DFT results

Formula; Space group; Functional; Result
ScAlNAs; R3m; PBEsol; "density 3.803 g/cm³; mean distance to the nearest neighbour 2.139 Å; lattice constant a 3.587 Å; lattice constant c 37.82 Å; mean distance from the Sc site to its first shell of neighbours 2.136 Å"
Eu₄MgSe₂Te₃; No. 160; PBEsol; "density 6.750 g/cm³; mean distance to the nearest neighbour 3.022 Å; lattice constant a 4.330 Å; lattice constant c 53.31 Å; mean distance from the Eu site to its 6 nearest neighbours 3.107 Å"
Pd₅In; No. 189; r2SCAN; "density 11.46 g/cm³; mean distance to the nearest neighbour 2.786 Å; lattice constant a 4.842 Å; lattice constant c 4.616 Å; mean distance from the Pd site to its 12 nearest neighbours 2.805 Å"
Nb₄C₃; No. 12; r2SCAN; "density 7.697 g/cm³; mean distance to the nearest neighbour 2.167 Å; lattice constant a 11.56 Å; lattice constant b 3.140 Å; lattice constant c 5.458 Å; β of the conventional cell 117.4 °"